DFT results

Compound, System, Functional, Remark, Result
α-cristobalite SiO2(101) with 4.9 single silanols per nm², "C atom (in C4H12NOSi; bonded to 3 H and N; one of 2 alike) of the adsorbed product of the step O-SiMe2(NMe2)* + N2O → O-SiMe(NMe2)(OMe)* + N2 (earlier: SiMe2(NMe2)2 binds at O-H and loses NMe2 as HNMe2), coverage 0.61 per nm²", r²SCAN ΔSCF on r²SCAN+rVV10 geometries, not checked against measurements; the product may have lower forms, "C 1s XPS chemical shift vs. C bonded to 3 H and one N in gas-phase BDMADMS 0.36 eV; C 1s XPS binding energy shift due to initial-state effects, relative to C attached to 3 H and N in bis(dimethylamino)dimethylsilane (BDMADMS) vapor 0.91 eV; core-hole screening component of the C 1s XPS chemical shift (relative to C with 3 H and one N as bonded neighbors in SiMe2(NMe2)2 vapor) -0.55 eV"
bare W(110) surface, "C atom (in C5H5; bonded to H and 2 C, and to W of the surface; C-C 1.47 to 1.49 Å, C-surface W 2.14 Å; one of 2 alike) of the adsorbed product of the step RuCp2 → Ru(C5H5)* + C5H5*, surface concentration Γ = 0.88 nm⁻²", PBEsol ΔSCF on r²SCAN+rVV10 geometries, not checked against measurements; the product may have lower forms, "vacuum-referenced C 1s binding-energy shift (work function of the adsorbate-free surface added) vs. C bonded to H, 2 C and Ru in gas-phase bis(cyclopentadienyl)ruthenium -1.51 eV"
bare Mo(110) surface, "C atom (in C10H9ClHf; bonded to H, 2 C and Hf; one of 7 alike) of reacted HfCp2Cl2 (split into C10H9ClHf (on Mo), H (on Mo) and Cl (on Mo)), surface concentration Γ = 0.89 nm⁻²", PBEsol ΔSCF on r²SCAN+rVV10 geometries, not checked against measurements; other products may be lower, "core-level C 1s binding-energy shift (relative to C bonded to H, 2 C and Hf in gaseous HfCp2Cl2, after adding the adsorbate-free surface's work function) -0.85 eV"
Ru(0001) with 1 ML of H in fcc sites, "C atom (in C9H24NO3Si, which has no bond to the surface; bonded to 2 H, O and C; 3.9 Å above the adsorbate-free surface's top heavy atom) of reacted (3-aminopropyl)triethoxysilane (turned into C9H24NO3Si (with H from the slab, with no bond to the surface)), surface concentration Γ = 0.63 nm⁻²", PBEsol ΔSCF on r²SCAN+rVV10 geometries, not checked against measurements; other products may be lower; the hole is probably overscreened in this small cell, "core-level C 1s binding-energy shift (relative to C bonded to 2 H, O and C in gaseous APTES, after adding the adsorbate-free surface's work function) -0.38 eV"
"hydroxylated monoclinic HfO2(-111), with 2.3 terminal OH and 2.3 bridging OH per nm²", "C atom (in C2H7HfO3; bonded to 3 H and O; one of 2 alike) of the adsorbed product of the step O-Hf(OMe)3* + H2O → O-Hf(OH)(OMe)2* + MeOH (earlier: Hf(OMe)4 monomer binds at O-H and loses OMe as MeOH), coverage 0.76 per nm²", r²SCAN ΔSCF on r²SCAN+rVV10 geometries, not checked against measurements; the product may have lower forms, C 1s BE shift referenced to C with 3 H and one O as bonded neighbours in Hf(OMe)4 vapour -0.72 eV; initial-state part of the C 1s shift (relative to C bonded to 3 H and O in gaseous Hf(OMe)4) 0.52 eV; final-state (screening) part of the C 1s shift (relative to C bonded to 3 H and O in gaseous Hf(OMe)4) -1.24 eV
Cl-terminated Si(100)-(2×1) (one Cl per dimer atom), "C atom (in C2H6In; bonded to 3 H and In; one of 2 alike) of reacted InMe3 (split into C2H6ClIn (with Cl from the slab, with no bond to the surface) and CH3 (on Si)), surface concentration Γ = 0.85 nm⁻²", HSE06 ΔSCF on r²SCAN+rVV10 geometries, not checked against measurements; other products may be lower, C 1s core-level shift relative to C bonded to 3 H and In in gas-phase InMe3 -0.21 eV
hydroxylated (0001) surface of α-Al2O3 with a bridging OH density of 15.3 nm⁻², "C atom (in C10H14IrO4; bonded to O and 2 C; C-O 1.25 Å, C-C 1.42 to 1.51 Å; one of 2 alike) of the adsorbed product of the step O-H* + Ir(acac)3 → O-Ir(acac)2* + Hacac, surface concentration Γ = 0.73 nm⁻²", r²SCAN ΔSCF on r²SCAN+rVV10 geometries, not checked against measurements; the product may have lower forms, core-level C 1s binding-energy shift (relative to C bonded to O and 2 C in gaseous Ir(acac)3) -1.04 eV; initial-state part of the C 1s shift (relative to C bonded to O and 2 C in gaseous Ir(acac)3) -0.55 eV; final-state (screening) part of the C 1s shift (relative to C bonded to O and 2 C in gaseous Ir(acac)3) -0.49 eV
bare Rh(111) surface, "C atom (in C2H5Ga; bonded to 2 H, C and Ga) of reacted GaEt3 (split into C2H5Ga (on Rh) and 2 × C2H5 (on Rh)), surface concentration Γ = 1.01 nm⁻²", r²SCAN ΔSCF on r²SCAN+rVV10 geometries, not checked against measurements; other products may be lower, "core-level C 1s binding-energy shift (relative to C bonded to 2 H, C and Ga in gaseous GaEt3, after adding the adsorbate-free surface's work function) -0.45 eV; initial-state part of the C 1s shift (relative to C bonded to 2 H, C and Ga in gaseous GaEt3, after adding the adsorbate-free surface's work function) 1.59 eV; final-state (screening) part of the C 1s shift (relative to C bonded to 2 H, C and Ga in gaseous GaEt3, after adding the adsorbate-free surface's work function) -2.04 eV"
bare RuAl(110) surface, "C atom (bonded to 2 H, N and C) of intact adsorbed HNEtMe, surface concentration Γ = 1.00 nm⁻²", r²SCAN ΔSCF on r²SCAN+rVV10 geometries, not checked against measurements, "core-level C 1s binding-energy shift (relative to C bonded to 2 H, N and C in gaseous HNEtMe, after adding the adsorbate-free surface's work function) -0.38 eV; initial-state part of the C 1s shift (relative to C bonded to 2 H, N and C in gaseous HNEtMe, after adding the adsorbate-free surface's work function) 1.73 eV; final-state (screening) part of the C 1s shift (relative to C bonded to 2 H, N and C in gaseous HNEtMe, after adding the adsorbate-free surface's work function) -2.11 eV"
bare Ir(111), "C atom (bonded to 2 H, C and Al, and to Ir of the surface) of intact adsorbed AlEt3, coverage 0.98 per nm²", RPBE ΔSCF on r²SCAN+rVV10 geometries, "not checked against measurements; partly dissociated, with a bond stretched by over 18%", "core-level C 1s binding-energy shift (relative to C bonded to 2 H, C and Al in gaseous AlEt3, after adding the adsorbate-free surface's work function) 0.05 eV"
clean C54 TiSi2(001) surface, "C atom (bonded to 3 F and C) of intact adsorbed CF3COOH, surface concentration Γ = 0.64 nm⁻²", r²SCAN ΔSCF on r²SCAN+rVV10 geometries, "not checked against measurements; the thin slab distorts; the surface is metastable, as it has a lower form", "C 1s core-level shift (CLS) referenced to C with 3 F and one C as neighbors in the free CF3COOH molecule, with the surface's pre-adsorption work function added -2.84 eV; C 1s BE shift due to initial-state effects (reference: C attached to 3 F and one other C in an isolated CF3COOH molecule, after addition of the work function of the surface without adsorbate) -0.45 eV; final-state contribution to the C 1s core-level shift relative to C bonded to 3 F and C in gas-phase CF3COOH after adding the work function of the adsorbate-free surface -2.39 eV"